[RPBE-D3//r2SCAN+rVV10] SiH(NMe2)3 adsorbed on Ge(100)-(2×1), with one OH and one H on each dimer, and every OH on the same side of the row, coverage 0.78 per nm², intact (remark: not checked against measurements; at best metastable, as a reacted form is lower in r2SCAN+rVV10): Ead (negative values indicate attraction to the surface) = -0.71 eV
[r2SCAN+rVV10//rev-vdW-DF2] NO adsorbed on the Mo(110) surface precovered with 2.7 × 10^14 CH2CHCH2/cm², 1.12 nm² cell (remark: the same calculation in rev-vdW-DF2 missed its lab check on clean surfaces): adsorption energy, with more negative values meaning stronger binding = -3.97 eV, E_ads − E_ads(clean surface), positive if weaker = -0.01 eV